NaMoO2 (R-3m): theory against experiment

### Lattice constant c
| source | value | notes |
|---|---|---|
| PBEsol | 17.74 Å | calculated |
| r2SCAN | 17.69 Å | calculated |
| expt. | 17.12 Å | α-NaFeO2 type |

### Lattice constant a
| source | value | notes |
|---|---|---|
| r2SCAN | 2.836 Å | calculated |
| PBEsol | 2.826 Å | calculated |
| expt. | 2.92 Å | α-NaFeO2 type |